Compound; Case; Theory; Remark; Result
CH₃C(CH)OH* → CH₃C(C)OH* + H* on Ru/Si-terminated RuSi(110) with the CsCl structure; -; optB88-vdW//rev-vdW-DF2; the same calculation in rev-vdW-DF2 missed its lab check; activation barrier from the adsorbed reactant 0.23 eV
the reaction AlH3(N(CH3)3)* → AlH2(N(CH3)3)* + H* on Al-terminated θ-CuAl2(001) precovered with 21.9 Cu per nm²; 1.46 nm² cell; rev-vdW-DF2; "this method missed its lab check on clean surfaces' barriers; the surface itself rearranges; the layer rearranges into a lower form than its reference; an adsorbed state may be short-lived; it may split as it lands; the layer has a lower arrangement that the search missed; the barrier may be far too high, as the path may not begin at the reactant's lowest pose; counts from the reactant's rearranged layer; the top may be too high, as its layer is in a higher form than the reactant's; the layer is metastable"; activation barrier from the adsorbed reactant 0.45 eV
cyclo[CH(O)CHCHCHCH]_ads → cyclo[CCH(O)CHCHCH]_ads + H_ads at the ruthenium (10-15) surface; -; r2SCAN+rVV10//rev-vdW-DF2; the same calculation in rev-vdW-DF2 missed its lab check; activation barrier from the adsorbed reactant 0.46 eV
MoO(NH₃)Cl* → MoO(NH₂)Cl* + H* on the Mo/N-terminated β-Mo₂N(001) surface; -; rev-vdW-DF2; this method missed its lab check; activation barrier from the adsorbed reactant 1.12 eV
reaction SiH2Cl* → SiH2* + Cl* on Si-terminated ZrSi2(021) (axes c < a < b); -; RPBE//rev-vdW-DF2; the barrier may be too low, as DFT didn't follow the whole path; activation barrier from the adsorbed reactant 0.52 eV
reaction Ni(iPr-amd)* → Ni(CH3CH(CH3)NC(CH3)NC(CH3)CH3)* + H* on Ni-terminated δ-Ni2Si(100) (axes b < a < c); iPr-amd: N,N'-diisopropylacetamidinate; r2SCAN+rVV10//rev-vdW-DF2; the same calculation in rev-vdW-DF2 missed its lab check; activation barrier from the adsorbed reactant 0.62 eV
the reaction CH2CNH* → CH2CN* + H* on Al-terminated RuAl(100); -; optB88-vdW//rev-vdW-DF2; the same calculation in rev-vdW-DF2 missed its lab check; "activation barrier from the adsorbed reactant 1.58 eV; energy of the transition state relative to the gas-phase reactant -0.95 eV"
Al(CH₃)Br* → AlBr* + CH₃* on Al-terminated Al₃Ta(110); -; r2SCAN+rVV10//rev-vdW-DF2; "the same calculation in rev-vdW-DF2 missed its lab check; the saddle has no imaginary mode on a rigid slab; the top lies below the separated reactants or products"; activation barrier from the adsorbed reactant 0.78 eV
cleavage of SiH₃CH₃* into CH₃* and SiH₃* on MnP-type RhSi(011) terminated by Si (axis convention b < a < c); -; optB88-vdW//rev-vdW-DF2; the same calculation in rev-vdW-DF2 missed its lab check; "activation barrier from the adsorbed reactant 1.85 eV; energy of the transition state relative to the gas-phase reactant 1.38 eV"
the reaction Ti(N(CH3)2)4* → Ti(N(CH3)2)3* + N(CH3)2* on Al-terminated Al3Ti(110); -; optB88-vdW//rev-vdW-DF2; "the same calculation in rev-vdW-DF2 missed its lab check; the barrier may be too low, as DFT didn't follow the whole path"; "activation barrier from the adsorbed reactant 0.45 eV; energy of the transition state relative to the gas-phase reactant -1.21 eV"
Si₂H₆(ads) → SiH₃SiH₂(ads) + H(ads) on acetylacetonate-covered Rh(111) (1.9 ligands/nm²); 1.57 nm² cell, acac: acetylacetonate; rev-vdW-DF2; "this method missed its lab check on clean surfaces' barriers; an adsorbed state may be short-lived; only a state on top of the layer, and a chemisorbed one may have been missed; it may split as it lands; the saddle is mainly another motion than the bond's breaking"; activation barrier from the adsorbed reactant 0.42 eV
the reaction Co(Me-amd)* → Co(CH3NC(CH3)NCH2)* + H* on Co/Si-terminated CoSi(100); Me-amd: N,N'-dimethylacetamidinate; r2SCAN+rVV10//rev-vdW-DF2; "the same calculation in rev-vdW-DF2 missed its lab check; the energy of spin polarization is rev-vdW-DF2's; the barrier may be too low, as DFT didn't follow the whole path; the slab's lower magnetic state isn't used; the top lies below the separated reactants or products"; activation barrier from the adsorbed reactant 0.09 eV
the reaction AlH2(N(CH3)3)* → AlH2* + N(CH3)3* on Co(0001); -; RPBE//rev-vdW-DF2; "only an estimate, as no saddle converged; a reactant or product has no intact minimum; further bonds break past the saddle"; activation barrier from the adsorbed reactant 1.74 eV
MoCl₅* → MoCl₄* + Cl* on Mo(110) precovered with 23.2 B/nm²; cell cross-section 1.12 nm^2; r2SCAN+rVV10//rev-vdW-DF2; "the same calculation in rev-vdW-DF2 missed its lab check on clean surfaces' barriers; the saddle is mainly another motion than the bond's breaking; further bonds break past the saddle"; "activation barrier from the adsorbed reactant 0.27 eV; energy of the transition state relative to the gas-phase reactant -1.28 eV"
bond-breaking step that turns adsorbed CH₃C(C)CH₃ into adsorbed CH₃C(C)CH₂ plus hydrogen adatom on Al/Ni-terminated NiAl(110); -; optB88-vdW//rev-vdW-DF2; "the same calculation in rev-vdW-DF2 missed its lab check; the surface itself rearranges"; activation barrier from the adsorbed reactant 1.23 eV
H loss from HCO* to give CO* and H* on Si-terminated C49-TiSi₂(021) (a axis shortest, b axis longest); -; r2SCAN+rVV10//rev-vdW-DF2; the same calculation in rev-vdW-DF2 missed its lab check; activation barrier from the adsorbed reactant 0.99 eV
decomposition of surface-bound WI₂ to surface-bound WI and iodine adatom on W(110); -; r2SCAN+rVV10//rev-vdW-DF2; "the same calculation in rev-vdW-DF2 missed its lab check; a bond is so stretched that an adsorbate may be little more than its pieces; the path may not begin at the reactant's pose"; activation barrier from the adsorbed reactant 0.41 eV
the reaction TaNBr2* → TaNBr* + Br* on N-terminated ε-TaN(10-11); -; rev-vdW-DF2; this method missed its lab check; activation barrier from the adsorbed reactant 0.30 eV
the reaction Mo(CH3C(CH2)(CH3)N)((CH3)3CN)(N(CH3)2)2* → Mo((CH3)3CN)(N(CH3)2)2* + CH3C(CH2)(CH3)N* on Si-terminated hexagonal MoSi2(10-11); -; optB88-vdW//rev-vdW-DF2; "the same calculation in rev-vdW-DF2 missed its lab check; the saddle has no imaginary mode on a rigid slab; the barrier may be too low, as DFT didn't follow the whole path"; activation barrier from the adsorbed reactant 0.85 eV
reaction Si(CH3)(OC(CF3)(CHC(CF3)(O)))* → hfac* + SiCH3* on Cu(111); hfac: hexafluoroacetylacetonate; rev-vdW-DF2; this method missed its lab check; activation barrier from the adsorbed reactant 0.56 eV
decomposition of surface-bound CH₃CH₂C to surface-bound CH₃CHC and hydrogen adatom on Pt(111); -; r2SCAN+rVV10//rev-vdW-DF2; the same calculation in rev-vdW-DF2 missed its lab check; activation barrier from the adsorbed reactant 0.87 eV
reaction Ni(tmeda)Cl* → NiCl* + tmeda* on Si-terminated NiSi2(111); tmeda: tetramethylethylenediamine; optB88-vdW//rev-vdW-DF2; "the same calculation in rev-vdW-DF2 missed its lab check; the barrier may be far too high, as the path may not begin at the reactant's lowest pose"; activation barrier from the adsorbed reactant 0.74 eV
Co(CO)(NO)* → Co(CO)* + NO* on Si-terminated CoSi₂(111); -; optB88-vdW//rev-vdW-DF2; "the same calculation in rev-vdW-DF2 missed its lab check; the saddle has no imaginary mode on a rigid slab"; activation barrier from the adsorbed reactant 0.58 eV
the reaction CH2OH* → CH2* + OH* on Si-terminated IrSi(011) (axes b < a < c); -; r2SCAN+rVV10//rev-vdW-DF2; the same calculation in rev-vdW-DF2 missed its lab check; activation barrier from the adsorbed reactant 0.10 eV
the reaction AlH(CH3)2Br* → Al(CH3)2Br* + H* on Al/Sc-terminated Al3Sc(111); -; RPBE//rev-vdW-DF2; only an estimate, as no saddle converged; activation barrier from the adsorbed reactant 0.06 eV
CH₃CH* → CH₃* + CH* on Ni(111); -; rev-vdW-DF2; this method missed its lab check; activation barrier from the adsorbed reactant 0.94 eV
the reaction CH3CH2CH2CH3* → CH3CH2CH2CH2* + H* on Ni/Si-terminated NiSi(111); -; RPBE//rev-vdW-DF2; the reactant is unbound in this method, so this means little; activation barrier from the adsorbed reactant 1.49 eV